Simulation summary

| compound | system | method | remark | optical transition level for charge -2 → -1 above E_V of 4H-SiC [eV] | E_relax after vertical transition (-2 → -1) [eV] | mass-weighted displacement ΔQ between charge states -1 and -2 [amu^½ Å] |
|---|---|---|---|---|---|---|
| V_C near the nitrided SiO2/4H-SiC interface on the polar faces | 1.3 Å into the 4H-SiC from interface 1, the Si face, (0001), of 4H-SiC against nitrided SiO2, at a site bonded to 4 Si | HSE06 | one site in one model; this method missed its lab check; includes rebonding | 2.26 | 0.86 | 3.8 |